Ta$_{3}$Re [Fm$\bar{3}$m] | DFT-PBEsol | atomic volume: 16.6 A^3/atom
B$_{2}$AsP [P3m1] | DFT-HSE06 | calculated electronic band gap: 1.70 eV
TaGaSi [Fdd2] | DFT-r2SCAN | theoretical density: 10.07 g/cm³ | E$_{compound}$ − E$_{competing}$ phases: 76 meV per atom | cohesive energy of the solid: 5.46 eV/atom | total density of states (TDOS) at E$_{F}$: 0.27 per eV per atom
feldspar-type SrGa$_{2}$Si$_{2}$O$_{8}$ | DFT-HSE06 | calculated minimum direct energy gap: 5.90 eV
PtBaO₃ [P6₃/mmc, No. 194] | DFT-r2SCAN | atomic volume: 14.1 A^3/atom
HgMnTe$_{3}$O$_{12}$ [P2] | r²SCAN+U (remark: the magnetic order is undecided) | total magnetic moment per atom: 0.18 μB/atom
(100)-oriented GeMoO$_{4}$ surface [P2$_{1}$/c] | r²SCAN+U | surface energy: 1.46 J m-2
BaPdO3 [P63/mmc] | DFT-r2SCAN | atomic volume: 14.1 A^3/atom
Sc$_{2}$VC$_{2}$ [P$\bar{3}$m1], hydrogen interstitial | DFT-r2SCAN | binding energy of an extra hydrogen atom to the host lattice: 1.10 eV | partial atomic volume of a single added H atom: -0.5 Å^3 | M$_{tot}$(host cell + one H atom) − M$_{tot}$(host cell): 0.00 Bohr magnetons
(110)-oriented Rb$_{2}$InAsTe surface [Pbcm] | r²SCAN+rVV10 | E$_{vac}$ − E$_{VBM}$: 2.60 eV
Fr$_{2}$HgO$_{2}$ [I4/mmm] | r²SCAN+rVV10 | shear modulus: 9 GPa | modulus of elasticity: 25 GPa
Al2SbAs [Pmm2] | r²SCAN+rVV10 | atomic volume: 25.8 A^3/atom
Na$_{2}$V$_{3}$O$_{8}$ [P4bm] | r²SCAN+U | formation energy from the elements: -2.35 eV/atom
HfMoCo$_{2}$Si$_{2}$ [Pmn2$_{1}$] | r²SCAN+rVV10 | bulk elastic modulus: 232 GPa
Hf$_{4}$Zr$_{8}$C$_{8}$S$_{5}$ [R3m] | r²SCAN, from the Fermi surface | ⟨ħω_p⟩: 2.08 eV
(111)-oriented L21 Co$_{2}$NbGa surface | DFT-r2SCAN | surface energy: 2.74 J m-2